Crystal, System, Theory, Shortest bond of Ce (at its best place at the wall) [Å], Bader charge of Ce (at its best place at the wall) [e], Shortest bond of Ce (in its preferred domain) [Å], Bader charge of Ce (in its preferred domain) [e]
Ce in place of Hf at the 180° domain wall on (010) in polar orthorhombic (Pca21) Hf0.5Zr0.5O2, "with the tetragonal pattern reversed and the polar layers in register, which is locally Pbca, cations ordered in planes that alternate along c, charge 0, defect at (0, 0, 0) of the non-polar parent's cell, one defect per 53 Å² of wall", r²SCAN+rVV10, 2.14, 2.41, 2.13, 2.41